Simulation summary

clean (110) surface of molybdenum, surface Mo atom (bonded to 10 Mo, and to Br and Hf of the adsorbate; level with the adsorbate-free surface's top heavy atom; one of 4 alike) beside intact adsorbed HfBr4, coverage 0.89 per nm²
functional: RPBE ΔSCF on r2SCAN+rVV10 geometries
remark: its lab check passed, but had no case like this; partly dissociated, with a bond stretched by over 18%
Mo 3d5/2 binding energy (referenced to the Fermi level, calibrated to one measured line): 227.64 eV
Mo 3d5/2 binding energy shift relative to the substrate peak: -0.26 eV